Calculated properties

formula, space group, system, functional, remark, result
β-brass (CuZn), Pm-3m, "(110) top surface, current along [001], single crystal with fully diffuse surfaces", r²SCAN + a Boltzmann size-effect model, not checked against measurements; its bulk resistivity comes from a calculation that missed its lab check, thin-film resistivity at 295 K and 5 nm thickness 7.85 micro-ohm cm; thin-film resistivity at 295 K and 10 nm thickness 6.21 micro-ohm cm; thin-film resistivity at 295 K and 20 nm thickness 5.17 micro-ohm cm
RhB, P6₃/mmc, "(10-10) single crystal, transport along [-12-10], fully diffuse surface scattering (p = 0)", r²SCAN + a Boltzmann size-effect model, not checked against measurements; its bulk resistivity comes from a calculation that missed its lab check, thin-film resistivity at 295 K and 5 nm thickness 24.5 micro-ohm cm; thin-film resistivity at 295 K and 10 nm thickness 17.8 micro-ohm cm; thin-film resistivity at 295 K and 20 nm thickness 13.6 micro-ohm cm
bcc Li, -, "monocrystalline with (111) top facet, current flow in the plane of that facet and normal to [10-1], zero surface specularity", r²SCAN + a Boltzmann size-effect model, -, thin-film resistivity at 295 K and 5 nm thickness 23.5 micro-ohm cm; thin-film resistivity at 295 K and 10 nm thickness 17.1 micro-ohm cm; thin-film resistivity at 295 K and 20 nm thickness 13.5 micro-ohm cm
LiIr, P-6m2, "orientation-averaged, single crystal, diffuse surface scattering (p = 0)", r²SCAN + a Boltzmann size-effect model, not checked against measurements; its bulk resistivity comes from a calculation that missed its lab check, thin-film resistivity at 295 K and 5 nm thickness 919 micro-ohm cm; thin-film resistivity at 295 K and 10 nm thickness 667 micro-ohm cm; thin-film resistivity at 295 K and 20 nm thickness 534 micro-ohm cm; thin-film resistivity at 295 K and 50 nm thickness 458 micro-ohm cm
Cd₃In, Pm-3m, "monocrystalline with (111) top facet, current flow in the plane of that facet and normal to [10-1], zero surface specularity", PBEsol + a Boltzmann size-effect model, not checked against measurements; its bulk resistivity comes from a calculation that missed its lab check; the lattice has imaginary phonons at 295 K in one or more functionals, thin-film resistivity at 295 K and 5 nm thickness 15.1 micro-ohm cm; thin-film resistivity at 295 K and 10 nm thickness 11.6 micro-ohm cm; thin-film resistivity at 295 K and 20 nm thickness 9.68 micro-ohm cm
Al₂NiSc, Cmcm, "orientation-averaged, single crystal, diffuse surface scattering (p = 0)", r²SCAN + a Boltzmann size-effect model, not checked against measurements; its bulk resistivity comes from a calculation that missed its lab check, thin-film resistivity at 295 K and 5 nm thickness 37.5 micro-ohm cm; thin-film resistivity at 295 K and 10 nm thickness 28.3 micro-ohm cm; thin-film resistivity at 295 K and 20 nm thickness 23.5 micro-ohm cm; thin-film resistivity at 295 K and 50 nm thickness 20.7 micro-ohm cm
Ti₂Rh, I4/mmm, "orientation-averaged, single crystal, diffuse surface scattering (p = 0)", r²SCAN + a Boltzmann size-effect model, not checked against measurements; its bulk resistivity comes from a calculation that missed its lab check, thin-film resistivity at 295 K and 5 nm thickness 25.3 micro-ohm cm; thin-film resistivity at 295 K and 10 nm thickness 18.2 micro-ohm cm; thin-film resistivity at 295 K and 20 nm thickness 14.3 micro-ohm cm; thin-film resistivity at 295 K and 50 nm thickness 11.9 micro-ohm cm
cubic Laves phase Al₂Sc, -, "(110) single crystal, transport along [1-10], fully diffuse surface scattering (p = 0)", r²SCAN + a Boltzmann size-effect model, not checked against measurements; its bulk resistivity comes from a calculation that missed its lab check, thin-film resistivity at 295 K and 5 nm thickness 30.3 micro-ohm cm; thin-film resistivity at 295 K and 10 nm thickness 23.1 micro-ohm cm; thin-film resistivity at 295 K and 20 nm thickness 19.3 micro-ohm cm
Nb₃Be₂, P4/mbm, "monocrystalline with (101) top facet, current flow in the plane of that facet and normal to [010], zero surface specularity", r²SCAN + a Boltzmann size-effect model, not checked against measurements; its bulk resistivity comes from a calculation that missed its lab check, thin-film resistivity at 295 K and 5 nm thickness 55.2 micro-ohm cm; thin-film resistivity at 295 K and 10 nm thickness 49.3 micro-ohm cm; thin-film resistivity at 295 K and 20 nm thickness 46.6 micro-ohm cm
Hf₂Si, I4/mcm, "orientation-averaged, single crystal, diffuse surface scattering (p = 0)", RPBE + a Boltzmann size-effect model, not checked against measurements; its bulk resistivity comes from a calculation that missed its lab check, thin-film resistivity at 295 K and 5 nm thickness 58.1 micro-ohm cm; thin-film resistivity at 295 K and 10 nm thickness 45.0 micro-ohm cm; thin-film resistivity at 295 K and 20 nm thickness 37.9 micro-ohm cm; thin-film resistivity at 295 K and 50 nm thickness 33.8 micro-ohm cm
D023 Al3Zr, I4/mmm, "(111) top surface, current in that plane and perpendicular to [1-10], single crystal with fully diffuse surfaces, D023 structure", r²SCAN + a Boltzmann size-effect model, not checked against measurements; its bulk resistivity comes from a calculation that missed its lab check, thin-film resistivity at 295 K and 5 nm thickness 53.6 micro-ohm cm; thin-film resistivity at 295 K and 10 nm thickness 35.6 micro-ohm cm; thin-film resistivity at 295 K and 20 nm thickness 25.7 micro-ohm cm
Os₂Al₃, I4/mmm, "orientation-averaged, single crystal, diffuse surface scattering (p = 0)", PBEsol + a Boltzmann size-effect model, not checked against measurements; its bulk resistivity comes from a calculation that missed its lab check, thin-film resistivity at 295 K and 5 nm thickness 42.7 micro-ohm cm; thin-film resistivity at 295 K and 10 nm thickness 32.1 micro-ohm cm; thin-film resistivity at 295 K and 20 nm thickness 26.4 micro-ohm cm; thin-film resistivity at 295 K and 50 nm thickness 23.0 micro-ohm cm